When PbSi3C2Ge2 in Cmm2 is calculated with PBE, the ΔH_f is 0.45 eV atom⁻¹.